Simulation summary

crystal & space group & case & method & calculated E_gap [eV] \\
\hline
trigonal TiC2O6 & P-3, No. 147 & - & r2SCAN+rVV10 & 2.66 \\
CuInSiTe4 & I-4 & - & HSE06 hybrid DFT & 1.77 \\
tetragonal AlHg2AgTe4 & I-42m, No. 121 & start: r²SCAN & GW (G₀W₀@r2SCAN) & 0.99 \\
wurtsalt ZrZnN2 & - & - & evGW0 & 3.27 \\
monoclinic ordered SrSe0.25S0.75 & C2/m, No. 12 & - & HSE06 hybrid DFT & 3.27 \\
triclinic Sn8Ba15KTe24 & P1, No. 1 & - & HSEsol & 0.00 \\
monoclinic SnC2O4 & C2/c, No. 15 & - & DD-RSH-CAM with spin-orbit coupling & 5.37 \\
Mg2In4Sn2As8H & Cm & no spin & r2SCAN meta-GGA & 0.00 \\